Formula	Space group	Case	Method	Result
Zn4SSe2Te	P3m1, #156	-	r2SCAN meta-GGA	mean electron effective mass 0.15 electron masses
SnHg2Se2Te	Immm, #71	-	TPSS	density of states within about 0.2 eV of the Fermi level 0.256 states/eV per atom
HfZr2TiO8	Cm	+1.5% biaxial strain in the (010) plane, other dimensions held	r2SCAN meta-GGA	mean distance to the nearest neighbour 2.026 Å; shortest distance from Ti to its first shell of neighbours 1.945 Å; longest distance from Ti to its first shell of neighbours 2.024 Å
WSiGe	P3212	-0.75% uniaxial strain along [0001]	r2SCAN meta-GGA	volume 14.1 Å³ per atom
WMoCo6	P-6m2, #187	-	EAM (force field)	lowest optical phonon at the zone centre (negative if imaginary) -90.05 cm⁻¹
Sc2GeSb2Se7	P-3m1, #164	-	GLLB-SC	calculated smallest direct gap 0.806 eV
In2GaAs2Sb	P3m1, #156	-	DFT (PBE)	volume 29.9 Å³ per atom
SnMoTe4	P21/m, #11	-	PBE+D3(BJ)	lattice constant a 6.711 Å; lattice constant b 3.724 Å; lattice constant c 13.11 Å; density 7.481 g/cm³; mean distance to the nearest neighbour 2.824 Å; β of the conventional cell 100.8 °